crystal; case; theory; remark; result
interstitial C atom at the asymmetric Σ75 interface joining (3 -4 0) and (2 -11 10) faces of fcc Ir grains, 52.2° misorientation; site no. 145 of 160 in order of increasing energy from a machine-learning potential, 0.9 solutes per nm²; LAK + Landauer transport; "the same calculation in r2SCAN missed its lab check on pure metals' clean boundaries; it moved off that site as it relaxed"; "ΔγGB (specific resistance change from the clean GB) 0.032 fΩ m²; areal resistance 0.648 fΩ m²; average reflection probability R for electrons incident from the (3 -4 0) grain 56.7 %; average reflection probability R for electrons incident from the (2 -11 10) grain 55.9 %; Landauer conductance per unit area 0.8693 ×10¹⁵ S/m²"
N-doped Σ7 (321)[-111] symmetric tilt grain boundary of fcc Cu; interstitial dopant, areal concentration 1.05×10¹⁸ m⁻²; PBEsol + Landauer transport; "the same calculation in r2SCAN missed its lab check on pure metals' clean boundaries; may not be converged"; "ΔγGB (specific resistance change from the clean GB) 0.152 fΩ m²; areal resistance 0.307 fΩ m²; average reflection probability R 26.0 %; Landauer conductance per unit area 0.8476 ×10¹⁵ S/m²"
C solute at the bcc W Σ3 (110) twist boundary; interstitial dopant, areal concentration 4.69×10¹⁸ m⁻²; r²SCAN + Landauer transport; "this method missed its lab check on pure metals' clean boundaries; the functionals differ widely on the added resistance; may not be converged"; "ΔγGB (specific resistance change from the clean GB) -0.14 fΩ m²; areal resistance 1.37 fΩ m²; average reflection probability R 52.4 %; Landauer conductance per unit area 0.3824 ×10¹⁵ S/m²"